Simulation summary

crystal	case	method	remark	stable charge across the gap of amorphous HfO2 [e]
an O vacancy with added 2 F near the interface of amorphous HfO2 on amorphous SiO2	0.3 Å into the amorphous HfO2 from interface 1	HSE06	one site in one model; shallow levels aren't counted	0.00